crystal & space group & method & computed VBM–CBM gap [eV] \\
\hline
monoclinic Rb3YU2Te6 & C2/m & HSE06 hybrid DFT & 1.29 \\